DFT results

- FeZnGa [C2/m, monoclinic]: DFT-r2SCAN volume 13.5 Å3/atom
- ZrNb2O5 [P63mc, hexagonal]: DFT-r2SCAN E_form -2.76 eV per atom
- NbS [Pnma]: DFT-r2SCAN shear modulus G 79 GPa, elastic modulus 196 GPa
- ZrVSbO7 [P-1, triclinic]: r2SCAN+rVV10 calculated minimum direct energy gap 2.36 eV
- HgBeO2 [P21, monoclinic]: r2SCAN+rVV10 volume 11.8 Å3/atom
- TiGa2Sn2 [Cmmm, orthorhombic], non-spin-polarized: DFT-r2SCAN volume 21.4 Å3/atom
- Li2CuSiO4 [C2/c]: DFT-r2SCAN max. atomic moment 0.65 Bohr magnetons, magnetic polarization J 0.00 T, energy change from FM to the most stable non-FM ordering -24 meV per magnetic atom
- Ba2NbMoO6 [R-3m, rhombohedral]: DFT-HSE06 E_form -2.73 eV per atom
- LiSr3OsO6 [C2, monoclinic]: DFT-r2SCAN volume 15.5 Å3/atom
- Sr2MnWO6 [P21/c, monoclinic]: r2SCAN+U magnetization M 0.00 μB/atom
- NaCaBiO4 [Pnma]: DFT-HSE06 magnetization M 0.00 μB/atom
- InV2O6 [P21/m, monoclinic]: DFT-r2SCAN max. atomic moment 0.39 Bohr magnetons, magnetic polarization J 0.12 T